Calculated properties

We ran hybrid DFT (HSE06) on CdLi2Sn (space group #216) and found that its volume is 19.3 Å³ per atom.
When CoCu2Mo (space group #63) is calculated with DFT (PBEsol), the volume is 12.0 Å³ per atom.
We ran PET-OMAD-S (machine-learned potential) on GaIn5P4Sb2 (space group #6) and found that its volume is 27.3 Å³ per atom.
When O7Pb2Ta2 (space group #12) is calculated with DFT (r2SCAN), the volume is 18.2 Å³ per atom.